Computed values

Task: estimate the LDA result for a Va_O[0] center (site 1 of 4) in NaScAs2O7 (C2) (33-site supercell, all Δμ = 0 relative to the elemental phases) (remark: doubtful: it includes the strain energy of another functional's geometry).
Answer: formation energy 2.96 eV

Q: What does r²SCAN+rVV10 give for a Va_Mg[0] center (site 3 of 3) in SrMg6In6 (C2/m) (26-site supercell, all Δμ = 0 relative to the elemental phases) (remark: doubtful)?
A: The formation energy is 0.72 eV.

Q: What does r²SCAN-L give for a Va_In[0] center (site 1 of 2) in ordered Sc0.5In0.5N (Pmmm) (24-site supercell, all Δμ = 0 relative to the elemental phases) (remark: doubtful: it includes the strain energy of another functional's geometry)?
A: The formation energy is 4.48 eV.

Task: estimate the r²SCAN+D3(BJ) result for a H_i[0] center in IrPdSi (F-43m) (48-site supercell, all Δμ = 0 relative to the elemental phases).
Answer: formation energy 0.54 eV

Q: What does BEEF-vdW give for a Va_Se[0] center in a sheet of PtPdTe3Se (24-site supercell, all Δμ = 0 relative to the elemental phases) (remark: doubtful)?
A: The formation energy is 0.42 eV.

Q: What does HSE06 give for a Va_As[0] center (next to 4 B) in InB5P3As3 (Cm) (36-site supercell, all Δμ = 0 relative to the elemental phases) (remark: doubtful: it includes the strain energy of another functional's geometry)?
A: The formation energy is 4.57 eV.

Task: estimate the r²SCAN result for a Va_Y[0] center in Y2Ir4GaGe3 (P-4m2) (30-site supercell, all Δμ = 0 relative to the elemental phases).
Answer: formation energy 4.39 eV

Q: What does r²SCAN give for a Va_Ga[0] center in Rh2AgGa2 (P4/mbm) (30-site supercell, all Δμ = 0 relative to the elemental phases)?
A: The formation energy is 2.62 eV.

Task: estimate the r²SCAN result for a neutral Pb vacancy (next to 4 S and 2 Se) in PbSnSSe (P2/m) (32-atom cell, from the pure elements) (remark: doubtful).
Answer: formation energy 1.18 eV

Q: What does PET-OMat-S (machine-learned potential) give for a Va_As[0] center (next to 1 Al and 3 In) in In2AlAs3 (P2_1) (48-site supercell, all Δμ = 0 relative to the elemental phases)?
A: The formation energy is 2.39 eV.

Task: estimate the MACE-MPA-0 (machine-learned potential) result for a neutral Te-on-Mo antisite (next to 6 Te) in WMo3S2Te6 (Imm2) (24-atom cell, from the pure elements) (remark: doubtful: it includes the strain energy of another functional's geometry).
Answer: formation energy 3.20 eV

Task: estimate the r²SCAN result for a Va_S[0] center (site 1 of 3) in a sheet of PtNb2S6 (27-site supercell, all Δμ = 0 relative to the elemental phases).
Answer: formation energy 2.62 eV